DFT results

## single gas-phase pair of neutral K and Hf atoms, lowest electronic state found, relative to the separate atoms
scalar-relativistic LDA results
remark: not checked against measurements
interaction energy (0.7 Å apart): 579.7 eV
interaction energy (0.8 Å apart): 351.2 eV
interaction energy (0.9 Å apart): 217.5 eV

## NbBr3/NbSi2(10-12) (Si-terminated)
r2SCAN+rVV10//rev-vdW-DF2 results
remark: the same calculation in rev-vdW-DF2 missed its lab check on binding energies; the surface itself rearranges
harmonic free energy of adsorption at 10 Pa (200 °C): -3.12 eV
harmonic free energy of adsorption at 10 Pa (300 °C): -2.81 eV
harmonic free energy of adsorption at 10 Pa (400 °C): -2.51 eV

## amorphous indium-zinc oxide (5:1 In:Zn), O atom (bonded to 4 In; 3.89 Å from the defect) at interstitial H (charge -1; as a hydroxyl; nearest metals In at 2.7 Å, In at 2.8 Å, In at 2.8 Å, In at 2.8 Å and In at 2.9 Å)
HSE06 on r2SCAN geometries results
remark: such values missed their lab check; a learned potential made the glass; metals trap two of the electrons, and in HSE06 such forms are almost never as stable as charge +1; includes a lasting rearrangement of the glass; the sign means little, as η is near 1
quadrupole coupling C_Q of ¹⁷O: -1.90 MHz

## amorphous phase of In-Ga-Zn-O with 2:2:1 cation stoichiometry, O atom (bonded to 2 In and 1 Ga at 1.82 to 2.18 Å), defect-free, quenched sample 1
r2SCAN with semicore states results
remark: such values missed their lab check; a learned potential made the glass
quadrupole coupling C_Q of ¹⁷O: 6.09 MHz

## acetic acid adsorbed on dried amorphous SiO2, with strained, exposed Si and 1.4 free OH per nm², coverage 0.69 per nm², intact
ωB97M-V//r2SCAN+rVV10 results
remark: the same calculation in r2SCAN+rVV10 missed its lab check; one small patch, and a learned potential made the glass; the surface is metastable, as it has a lower form; at best metastable, as a reacted form is lower in r2SCAN+rVV10
adsorption energy (negative if bound): -1.42 eV

## InGaZnO4 quenched into the amorphous state at 270 K ps⁻¹, In atom (bonded to 6 O; 3.59 Å from the defect) at an O vacancy holding one H (charge +1; as H on metal; the missing O was bonded to 2 In, 1 Ga and 1 Zn; nearest metals Ga at 1.8 Å, In at 2.2 Å, In at 2.3 Å, Zn at 2.4 Å and In at 3.6 Å)
HSE06 on r2SCAN geometries results
remark: such values missed their lab check, which had only other elements; a learned potential made the glass
quadrupole coupling C_Q of ¹¹⁵In: 101 MHz

## amorphous phase of In-Ga-Zn-O with 1:1:2 cation stoichiometry, In atom (bonded to 5 O; 2.76 Å from the defect) at interstitial H (charge +1; as a hydroxyl; nearest metals Zn at 2.2 Å, Zn at 2.5 Å, In at 2.6 Å, In at 2.8 Å and In at 2.8 Å)
r2SCAN results
remark: not checked against measurements; a learned potential made the glass; without the cell's charged background, about 0.2 eV higher per unit of positive charge; with the core hole its sign may differ
initial-state In 1s binding-energy shift (relative to its element's mean in the defect-free film): 0.16 eV
initial-state In 1s binding-energy shift (relative to the same atom without the defect): 0.40 eV

## TaSi2 (P6_422), (10-11) surface plane, outer planes as cut: TaSi/Si/Si/Si at depths of 0.0/0.5/1.1/1.2 Å
RPBE//rev-vdW-DF2 results
remark: not checked against measurements
work function: 3.93 eV
lab value: TaSi2 (P6222): work function = 4.71 eV (298 K)

## the reaction Co(CH3CH(CH2)NC(CH3)NCH(CH3)CH3)* → Co* + CH3CH(CH2)NC(CH3)NCH(CH3)CH3* on Co(0001)
optB88-vdW//rev-vdW-DF2 results
remark: this method puts whole depositions too far uphill
reaction energy (each species adsorbed separately): 0.10 eV

## AlH(N(CH3)3)* → AlH* + N(CH3)3* on the Al-terminated Al3Ta(110) surface
optB88-vdW//rev-vdW-DF2 results
remark: this method puts whole depositions too far uphill
reaction energy (each species adsorbed separately): 0.09 eV

## InF3(01-12), ligand transfer F* + Si(CH3)4 → CH3* + SiF(CH3)3, which hands CH3 to a top In atom (originally bonded to 6 F), 1.17 nm² cell
r2SCAN+rVV10 results
length of the new C-In bond in the product: 2.14 Å

## gaseous guan⁻, singlet, anion of: the neutral radical of the N,N'-diisopropyl-2-dimethylamidoguanidinato ligand
ωB97X-D3(BJ) results
shortest C-H bond length: 1.099 Å
longest C-H bond length: 1.113 Å
C-C bond length: 1.536 Å
shortest C-N bond length: 1.315 Å
longest C-N bond length: 1.464 Å

## an N vacancy near the interface of Si3N4 on the polar faces of GaN, 3.4 Å into the amorphous Si3N4 from interface 1, the Ga face, (0001), of GaN against Si3N4, total charge +2, reaction: H in the N vacancy → the vacancy + H on a nearby anion
r2SCAN + harmonic transition-state theory results
remark: one path at one site in one model; only H's modes are counted; no tunnelling; not checked against measurements
kinetic isotope effect on the reverse rate, hydrogen over deuterium (at 125 °C): 5.3
kinetic isotope effect on the reverse rate, hydrogen over deuterium (at 400 °C): 2.7

## MgO (Fm-3m), substitutional P on the O site, net spin 1 μB at charge +4 and 0 μB at charge +3
r2SCAN results
remark: it has rearranged away from the named sites; one charge is never the lowest (negative U); an unsure charge correction; such barriers missed their lab check, and real ones can be far lower
classical capture barrier from the configuration-coordinate curves (hole capture at charge +3): 0.10 eV
Marcus capture barrier (hole capture at charge +3): 0.10 eV

## amorphous gallium-zinc oxide (2:1 Ga:Zn), Ga atom (bonded to 5 O; 2.37 Å from the defect) at interstitial H (charge -1; as a hydroxyl; nearest metals Ga at 2.4 Å, Ga at 2.4 Å, Ga at 2.5 Å, Ga at 2.5 Å and Ga at 2.6 Å)
HSE06 on r2SCAN geometries results
remark: such values missed their lab check; a learned potential made the glass; metals trap two of the electrons, and in HSE06 such forms are almost never as stable as charge +1
quadrupole coupling C_Q of ⁷¹Ga: -11.4 MHz

## a free-standing (011) film of 8 cation layers cut from polar orthorhombic (Pca21) ZrO2, polar axis c, with 3 HF taken up on each face per 38 Å² cell
r2SCAN+rVV10 results
remark: not checked against measurements; sensitive to the arrangement of H
vacuum level at the polarization's positive face minus that at its negative face: -1.36 eV